When the reaction CCHCHCHCHC* + O* → CCHCHCCHC* + OH* on Ru(0001) is calculated with harmonic transition-state theory on optB88-vdW//rev-vdW-DF2 (remark: the same calculation in rev-vdW-DF2 missed its lab check on barriers), the base-10 logarithm of the per-site forward rate constant in s⁻¹ at 200 °C and unit coverages is -1.0, the base-10 logarithm of the per-site forward rate constant in s⁻¹ at 300 °C and unit coverages is 1.6, the base-10 logarithm of the per-site forward rate constant in s⁻¹ at 400 °C and unit coverages is 3.4 and the log10 kb (s⁻¹ per site, unit coverages) at 300 °C is 4.9.